Calculated properties

PBEsol on rescaled r2SCAN geometries predicts that cleavage through a sheet of Ti on Co sites in the (111) plane of CoSi2 (Fm-3m) (fluorite prototype, 2.05 Ti/nm² or 1 per 4 primitive cells in the plane, uncharged cell, cleavage between planes with d = 1.53 Å, Si outermost on both fracture surfaces) (remark: not checked against measurements) has a W_sep(with Ti) − W_sep(pure) per Ti atom for rigid cleavage of -0.57 eV, an ideal cleavage strength (rigid separation, estimated at the opening where the r2SCAN stress peaks) of 28.5 GPa and a relative change in maximum cleavage stress with respect to the pristine crystal, estimated at the separation where the r²SCAN traction peaks of -2.4 %.